DFT results

Compound  Symmetry  Functional  Remark  Result
In4 P4 S1 Zn1  R3m  DFT-r2SCAN  -  K$_{0}$ 68 GPa
Nb1 O3 Sr1(111) surface  Pnma  r2SCAN+rVV10  -  surface energy per unit area 1.71 J/m²
GdAg2  I4/mmm  DFT-r2SCAN  -  magnetic moment 0.00 μB per atom
CsGaS$_{2}$-mC16(010) surface  -  DFT-r2SCAN  on (010), C next to Cs and Ga, H to S  CH$_{4}$ dissociated-state energy with the fragments next to each other (r2SCAN meta-GGA) 2.51 eV